Computed values

Formula & Space group & Method & ΔE$_{mix}$ vs. Pm$\bar{3}$m HfPd$_3$ and Pm$\bar{3}$m HfPt$_3$ [meV atom⁻¹] \\
\hline
Hf-Pd-Pt compound HfPd$_2$Pt & P4/mmm, no. 123 & RPA@r2SCAN & -16.04 \\